Computed values

ordered Mg0.5Zn0.5Sb (P212121, #19) by r2SCAN+rVV10 → E_f -0.2 eV per atom